DFT results

## cleavage of the V–O bond by HF in water for the VO(OH)2-OVO(OH)2 cluster model of V2O5, pathway with the entering group first bound to the metal, at 1 M etchant with 3 more explicit waters
r2SCAN-D4/SMD//B3LYP-D4 results
remark: this method missed its lab check; the change with temperature is unreliable; the metal has fewer neighbors than in many solids, so may react far more easily than its film; the metal may hold too few waters; ωB97M-V's barriers on metals are below measured ones; forms with a further bridge, which can be much lower, were left out
log10(k_Eyring/s⁻¹) per bond at 80 °C with 1 mol/L etchant: 3.7